Computed values

Cu₃AgNb₄O₁₂ (copper silver niobium oxide) (P1, #1); SG4; theoretical electronic band gap: 0.70 eV
intermetallic GdCuCd (P6̄2m, #189), (101̄0) surface plane, 6.4-Å-thick slab; r2SCAN meta-GGA; surface energy: 1.32 J/m²
intermetallic V₃Mo (Fm3̄m, #225), neutral vanadium-site vacancy (next to 4 Mo and 4 V), simulation box of 32 atoms; mBEEF; density of states within about 0.4 eV of the Fermi energy: 1.268 states/eV per atom
intermetallic Ti₂Ni, (101) film, thickness ≈ 14 Å, indexed as {310} in the underlying cubic cell; HSE06 hybrid DFT; theoretical electronic band gap: 0.00 eV
AuSn₃Sb₂ (gold tin antimonide) (I4/mmm, #139), In-on-Sn substitution (next to 4 Au and 2 Sb), 1 out of 15; rev-vdW-DF2 (remark: doubtful: it includes the strain energy of another functional's geometry); energy of substitution: -0.06 eV
Ru5Pt4 (I4/mmm); HSE06 hybrid DFT; theoretical electronic band gap: 0.00 eV
K2CdSbH (P21/m); DFT (PBEsol); average electron effective mass: 0.28 m_e
Pd₃NiSe₆ (palladium nickel selenide) (R3, #146), Br-on-Se substitution (site 1 of 2), 1 out of 24; r²SCAN+rVV10 (remark: doubtful); density of states within about 0.4 eV of the Fermi energy: 0.480 states/eV per atom